compound  symmetry  case  method  remark  result
monoclinic HfO2  -  substitutional phosphorus on the oxygen site (P_O), on the O site with 3 Hf neighbours at a mean 2.08 Å, net spin 0 μB at charge +3 and 1 μB at charge +2, in a metastable form at charge +3  r2SCAN meta-GGA  it has rearranged away from the named sites; one charge is never the lowest (negative U); such energies were too low in their lab check  vertical emission energy for radiative electron capture at charge state +3 0.93 eV; vertical photoionization energy for electron emission from charge state +2 4.26 eV
Si  -  hydrogen at an interstitial site (H_i), net spin 1 μB at charge 0 and 0 μB at charge -1, in a metastable form at charge 0  HISS  one charge is never the lowest (negative U); such values missed their lab check  vertical emission energy for radiative electron capture at charge state 0 0.56 eV; vertical photoionization energy for electron emission from charge state -1 0.89 eV; vertical emission energy for radiative hole capture at charge state -1 0.53 eV; E_abs for hole photoemission to the valence band from q = 0 (vertical) 0.87 eV
4H-SiC  -  defect pair of substitutional boron on the silicon site and a silicon vacancy (B_Si–V_Si), on the hexagonal site of Si and the hexagonal site of Si, net spin 2 μB at charge -1 and 3 μB at charge -2, in a metastable form at charge -1  DD-r²SCAN  may be a broken-symmetry spin state; the spin is unsure; the pair isn't bound at some charges; such values missed their lab check  vertical emission energy for radiative electron capture at charge state -1 1.33 eV; vertical photoionization energy for electron emission from charge state -2 1.81 eV; vertical emission energy for radiative hole capture at charge state -2 1.69 eV; E_abs for hole photoemission to the valence band from q = -1 (vertical) 2.18 eV
beta-Si3N4  No. 176  substitutional niobium on the silicon site (Nb_Si), net spin 1 μB at charge 0 and 2 μB at charge -1  HSE06 hybrid DFT  such energies were too low in their lab check  vertical emission energy for radiative electron capture at charge state 0 1.04 eV; vertical photoionization energy for electron emission from charge state -1 2.68 eV; vertical emission energy for radiative hole capture at charge state -1 3.08 eV; E_abs for hole photoemission to the valence band from q = 0 (vertical) 4.73 eV